Simulation summary

With r²SCAN, we obtain for HNpO (#166) a density of 10.04 g/cm3, a signed distance to the hull of all other phases (positive above) of -42 meV atom⁻¹ and a cohesive energy Ec of 5.39 eV/atom.
Calculations on the ordered NiGa₀.₅Al₀.₅ (110) surface (#225) (sites: 2) with the study of adsorption in the RPA (on RPBE's orbitals and structures) yield a RPA site-preference energy of CO (top minus best other site) of -0.35 eV.